Computed values

According to DD-RSH-CAM, interstitial Pd in GeAsSe (space group Pnna) (remark: a lower state may be missing; less sure for a partly filled d or f shell; this method missed its lab check) has a transition level above valence band (+2/+1) of 0.43 eV, a transition level below conduction band (+2/+1) of 2.03 eV, a transition level above valence band (+1/0) of 0.95 eV and a transition level below conduction band (+1/0) of 1.51 eV.
According to rev-vdW-DF2, the reaction AlH(N(CH3)3)* → AlH* + N(CH3)3* on Al/Cu-terminated η2-CuAl(001) (axes b < c < a) (remark: this method puts whole depositions too far uphill) has a reaction energy (each species adsorbed separately) of -0.16 eV.
According to DFT (r2SCAN), BeO (beryllium monoxide) (space group P6_3mc) (wurtzite phase, under uniaxial tensile stress in the [10-10] direction) (remark: this method missed its lab check) has an ideal tensile strength (first peak of the true stress) of 38.3 GPa and a ratio of the ideal strength to the Young's modulus of 0.093.
According to r2SCAN+rVV10, a supported Mg cluster (4 atoms) on clean TiO2(110) in the rutile structure (most stable structure that is 3D or stands on the surface) (remark: depends on the slab's thickness) has a shortest Mg-Mg distance within the cluster of 2.93 Å, a shortest distance to a surface O atom of 1.95 Å, a net Bader charge on the cluster of 3.66 e, a net Hirshfeld spin moment on the cluster of 0.0 μB and an adhesion energy against the free cluster frozen in this shape (positive if bound) of 7.75 eV.